Calculated properties

crystal & symmetry & functional & result \\
\hline
C12H19CuN5O2S & P-1, no. 2 & r2SCAN+rVV10 & formation energy per atom -0.10 eV per atom \\
KYb(CO3)2 & C2/c & r²SCAN & hole eff. mass (b direction) 1.4 m0; m* of holes at 14° from the normal to (100) 2.5 m0; mh* (14° from c) 23 m0 \\
Mo2MgO5 & Cmcm, no. 63 & r2SCAN+U shifted to the HSE06 gap & n∞ 2.20; high-frequency dielectric constant 4.85; n(589 nm) 2.54; long-wavelength refractive-index anisotropy 0.226; birefringence (λ = 589 nm) 0.580; photon energy hν at the 1 per micron onset of direct absorption 2.01 eV \\
VNp2Cl8 & C2/m, no. 12 & r2SCAN+U+rVV10 & magnetic moment at the Np site 3.66 Bohr magnetons; magnetic moment at the V site -2.49 Bohr magnetons \\
Cr5C2 & C2/c, no. 15 & r²SCAN & saturation magnetization 0.090 T; DOS spin polarization at EF 2 % \\
PdCa4N & C2/c, no. 15 & r²SCAN & real part of the dielectric function at 633 nm -1.8; optical dielectric constant (imaginary part, 633 nm) 5.3 \\
YLiCs2F6 & Fm-3m, no. 225 & r2SCAN+SOC & hole-band spin splitting 0.00 meV; valence-band linear Rashba/Dresselhaus spin-splitting coefficient 0.00 eV Å; conduction-band spin splitting 0.00 meV; conduction-band spin-splitting coefficient α 0.00 eV Å \\
KLiPbF6 & P-31c & r2SCAN shifted to the HSE06 gap & photon energy hν at the 1 per micron onset of direct absorption 5.81 eV; calculated energy difference ΔE (absorption onset minus band gap) 0.09 eV; photon energy hν at the 10 per micron onset of direct absorption 6.13 eV; absorption coefficient at 589 nm from direct transitions 0.00 per μm; photovoltaic efficiency limit of a 0.5 μm film from direct optical transitions 0.0 % \\
AuPt5 & C2/m, no. 12 & r²SCAN & ωp 6.17 eV; root-mean-square Fermi velocity 3.97 ×10⁵ m/s; ρ0 × λ 6.06 ×10⁻¹⁶ Ω m²; lowest plasma frequency ωp 5.17 eV; max. plasma freq. 6.87 eV; best-axis ρλ 4.90 ×10⁻¹⁶ Ω m² \\
InSbSe3 & Cmc21, no. 36 & r2SCAN+rVV10 & in-plane electron effective mass 0.30 m0; electron DOS effective mass 0.50 m0; NC (300 K) 8.8e+18 cm⁻³; energy difference between the first and second conduction bands 0.46 eV; hole effective mass mp* 0.47 m0; in-plane effective mass of holes 0.35 m0 \\
Ir6RuTi & P4/mmm, no. 123 & r²SCAN & formation energy per atom -0.38 eV per atom \\
AuLa3SiSe7 & P63, no. 173 & r2SCAN+rVV10 & formation energy per atom -1.68 eV per atom \\
PbHfAs2O8 & C2/m, no. 12 & r2SCAN shifted to the HSE06 gap+SOC & b-axis refractive index at 589 nm 1.86; refractive index n at 13° from [100] (λ = 589 nm) 1.91; 589 nm refractive index for polarization 12° off the c-axis 1.94 \\
SrAuCd & Pnma & r²SCAN & mean net atomic charge of Sr from Bader analysis 1.38 e; mean net atomic charge of Au from Bader analysis -1.29 e; mean net atomic charge of Cd from Bader analysis -0.09 e \\
Y4SiTe2S & P2/m & r2SCAN+rVV10 & ωp 3.46 eV; root-mean-square Fermi velocity 5.68 ×10⁵ m/s; ρ0 × λ 24.5 ×10⁻¹⁶ Ω m²; lowest plasma frequency ωp 2.46 eV; max. plasma freq. 4.03 eV; best-axis ρλ 18.9 ×10⁻¹⁶ Ω m² \\
TaHfSi & I4/mmm, no. 139 & r²SCAN & absorptive part of the interband relative permittivity at 3 eV 14; absorptive part of the interband relative permittivity at 5 eV 11 \\
CsTi3Si2O25P6 & C2/c, no. 15 & r2SCAN+U & average electron effective mass 17.00 m0 \\
PtRhLa4Br2 & P2/m, no. 10 & r2SCAN+rVV10 & formation energy per atom -1.39 eV per atom \\
C4S6 & P21/c, no. 14 & r2SCAN+rVV10 & mean net atomic charge of C from Bader analysis -0.51 e; mean net atomic charge of S from Bader analysis 0.34 e \\
SnSc2FeO6 & P1, no. 1 & r2SCAN+U & formation energy per atom -2.81 eV per atom \\
GdSi2 & P6/mmm & r²SCAN & width of the hyperbolic frequency range 0.00 eV; mean ε2 over 800–2500 nm (interband only, no Drude term) 60 \\
BiK2CsCl6 & C2/c, no. 15 & r2SCAN shifted to the HSE06 gap+SOC & photon energy hν at the 1 per micron onset of direct absorption 3.72 eV; calculated energy difference ΔE (absorption onset minus band gap) 0.02 eV; photon energy hν at the 10 per micron onset of direct absorption 3.83 eV; absorption coefficient at 589 nm from direct transitions 0.00 per μm; photovoltaic efficiency limit of a 0.5 μm film from direct optical transitions 0.5 % \\
InAgBa4O & Cmcm, no. 63 & r²SCAN & O quadrupolar coupling magnitude 1.53 MHz; frequency of the uppermost O NQR line 0.458 MHz \\
Tl2SeBr2Cl4 & I4/m, no. 87 & r2SCAN+rVV10 & hole effective mass in the ab plane 2.0 m0; effective hole mass along the crystallographic c axis 1.8 m0 \\